r2SCAN+rVV10 gives Pb4Bi2S7 in R-3m an electron density of states mass of 0.51 m_e, an effective density of conduction states at 300 K of 9.2e+18 per cm³, a distance to the next conduction band of 0.17 eV, a hole mass of 0.81 m_e, a hole density of states mass of 1.2 m_e and an effective density of valence states at 300 K of 3.5e+19 per cm³.